Calculated properties

1. monoclinic MgCd3Se2TeS in Pm: MACE-MPA-0+D3(BJ) (machine-learned potential) enthalpy of mixing ΔH_mix from the Pm end members MgCd3Se2Te2 and MgCd3Se2S2 6.545 meV per atom